Within PBE+D3(BJ), zinc-blende GaAs (F-43m) (+3% biaxial strain in the (001) plane, other dimensions held) is found to have a strain energy E_s of 18.35 meV per atom and a direction-averaged in-plane stress σ_ip (positive for tension) of 3.925 GPa. monoclinic Bi2Sb2S3Te3 (Cm, #8) ((010)-plane biaxial strain: +2%) was studied in MACE-MPA-0+D3(BJ) (machine-learned potential), where its strain energy E_s equals 3.671 meV per atom and its direction-averaged in-plane stress σ_ip (positive for tension) equals 0.962 GPa. Within GGA-PBEsol, hexagonal chromium disilicide (P6422, #181) ((0001)-plane biaxial strain: -2.25%) is found to have a strain energy E_s of 18.06 meV per atom and a direction-averaged in-plane stress σ_ip (positive for tension) of -11.60 GPa. Within MACE-MPA-0+D3(BJ) (machine-learned potential), CoSbS (P213) (-2.4% biaxial strain in the (001) plane, other dimensions held) is found to have a strain energy E_s of 22.41 meV per atom and a direction-averaged in-plane stress σ_ip (positive for tension) of -9.827 GPa. rhombohedral GaScO3 (R3c, #161) ((0001)-plane biaxial strain: +2%) was studied in PET-MAD-S 1.6+D3(BJ) (machine-learned potential), where its strain energy E_s equals 10.50 meV per atom and its direction-averaged in-plane stress σ_ip (positive for tension) equals 7.812 GPa. Within SevenNet-0 (machine-learned potential), B2 ZrCu (+1% [110] uniaxial strain, lateral dimensions fixed) is found to have a strain energy E_s of 0.838 meV per atom and a uniaxial stress (tension positive) of 1.531 GPa. Within LDA, beta-germanium(IV) bromide ((001)-plane biaxial strain: +1.5%) is found to have a strain energy E_s of 0.852 meV per atom and a direction-averaged in-plane stress σ_ip (positive for tension) of 0.284 GPa. Within r²SCAN, trigonal Al2GaAs3 (P3m1, #156) ((0001)-plane biaxial strain: +1%) is found to have a strain energy E_s of 2.411 meV per atom and a direction-averaged in-plane stress σ_ip (positive for tension) of 1.663 GPa.